Calculations on the (11-20) surface of Fe (space group P6/mmm) (7.6 Å film) with MGGAC (remark: doubtful) yield a work function Φ of 5.17 eV. When Fe (Im-3m) is measured, the work function is 4.65 eV.
Calculations on a 2D slab of monoclinic NbWS₂Te₂ (space group Cm) (2-layer-thick film) with HSEsol (remark: doubtful) yield a work function Φ of 5.22 eV.
Calculations on a (100) slab of tetragonal YZnRhGe₂ (space group I4̄m2) (6.0 Å slab) with HSE12s yield a work function Φ of 4.26 eV.
With r²SCAN, we obtain for the (101) surface of Mg2Y3Sc (space group P4/mmm) (7.0 Å film) (remark: doubtful: the cells may differ in a second way, such as a distortion that only some of them made, so their differences needn't come from the stated change) a work function Φ of 3.20 eV.